Simulation summary

bare Mo(110), Cl atom (in Cl3Mo; bonded to Mo, and to Mo of the surface) of the adsorbed product of the step MoCl4* → MoCl3* + Cl* (earlier: MoCl5 dissociates at its bond to Cl), coverage 0.89 per nm²
functional: r2SCAN ΔSCF on r2SCAN+rVV10 geometries
remark: its lab check passed, but had no case like this; the product may have lower forms
Cl 2p3/2 core-level binding energy relative to EF (calibrated against one experimental peak): 198.61 eV

an isolated pair of neutral Sc and Ti atoms, lowest electronic state found, the interaction energy over the bare nuclei's repulsion
functional: scalar-relativistic r2SCAN
remark: not checked against measurements
screening function at an interatomic distance of 0.5 Å: 0.0692
screening function at an interatomic distance of 0.6 Å: 0.0484
screening function at an interatomic distance of 0.7 Å: 0.0321

gaseous SiCl3(O2CH), name: trichloro(formato)silane
functional: binary-encounter-Bethe (BEB) theory on Hartree-Fock orbitals with an ωB97M-V threshold
remark: not checked against measurements
total electron impact ionisation cross-section at 100 eV: 14.7 Å²
total electron impact ionisation cross-section at 200 eV: 11.9 Å²
total electron impact ionisation cross-section at 500 eV: 7.11 Å²
total electron impact ionisation cross-section at 1000 eV: 4.33 Å²

amorphous silicon oxycarbide with 9% C and no H (modelled as Si42C10O64), reaction Si-C + H2O → Si-OH + H-C of one molecule with one Si-C bond, at one 1.89 Å bond picked as typical, with the attacked Si bonded to 3 O and 1 C, and the leaving C to 4 Si at angles of 107°, 114° and 117° to the bond
functional: PBE0-D3(BJ) on r2SCAN+rVV10 geometries
remark: not checked against measurements; the glass is a bond-switching model
pre-reactive complex energy relative to the separated reactants (free molecule and empty glass): -0.03 eV

Lu-doped wurtzite GaN with Lu on 8.33% of cation sites, (0001) layer biaxially strained by -3%, one Ga₄₄Lu₄N₄₈ quasirandom cell, no configurational averaging
functional: r2SCAN
remark: not checked against measurements
longitudinal wave velocity along the c axis at constant electric displacement: 7.72 km/s

W native oxide, modeled as a-WO₃ with 4.1 OH/nm², 3-hexyne adsorbed, supercell area of 1.46 nm²
functional: transition-state theory on rev-vdW-DF2//r2SCAN+rVV10
remark: not checked against measurements; one patch of a glass that a learned potential made
Arrhenius desorption activation energy of the intact molecule at 250 °C: 0.72 eV
log10 of the molecular desorption rate constant in s⁻¹ at 150 °C: 8.4
log10 of the molecular desorption rate constant in s⁻¹ at 250 °C: 10.0
log10 of the molecular desorption rate constant in s⁻¹ at 350 °C: 11.1
log10 of the molecular desorption rate constant in s⁻¹ at 450 °C: 11.9

gas-phase reaction ZrCpCl3 → ZrCpCl2 + Cl
functional: a collision-limit estimate on ωB97M-V//PBE0-D3(BJ) with Lindemann falloff
remark: not checked against measurements
lg(k_upper / s⁻¹) at 300 °C, 100 Pa of N₂: -25.2

IrAl [Pm-3m, cubic], (110) antiphase boundary, fault vector 1/2[1-11], laterally relaxed away from the ideal geometry, at 3% compression along the fault normal, work against the constant normal stress included
functional: LDA on r2SCAN geometries
remark: the same calculation in r2SCAN missed its lab check
fault energy per unit area: 778 mJ/m²

the gas-phase dissociative electron attachment e⁻ + WCl4(OH) → WCl4⁻ + OH
functional: ωB97M-V//ωB97X-D3(BJ)
remark: not checked against measurements
thermochemical threshold at 0 K: 1.15 eV

baddeleyite-type HfO₂, tantalum interstitial defect, M_tot = 0 μ_B at q = +5, M_tot = 1 μ_B at q = +4
functional: HISS
remark: the same atoms are lower as another defect; an unsure charge correction; such values missed their lab check
vertical photoluminescence energy for electron capture at charge +5: 2.87 eV
vertical excitation energy from the defect level to the CBM, initial charge state +4: 4.89 eV

HfN [Fm-3m, cubic], cobalt diffusion via vacancies, substituting for N, as a complex with a vacant N site
functional: RPBE on r2SCAN geometries
remark: not checked against measurements
solute–vacancy binding energy (positive = attractive): 0.07 eV

O(2×2)/Ru(0001) surface with hcp-site O at 1/4 ML coverage, surface Ru atom (bonded to 9 Ru, and to Si of the adsorbate; 1.2 Å below the adsorbate-free surface's top heavy atom) beside reacted SiCl4 (split into Cl2Si (on O and Ru) and 2 × Cl (on Ru)), θ = 0.99 nm⁻²
functional: r2SCAN on r2SCAN+rVV10 geometries
remark: other products may be lower
Bader charge on Ru in the ground state: -0.30 e
Bader atomic charge q(Ru) in the core-hole final state, hole charge counted: -0.60 e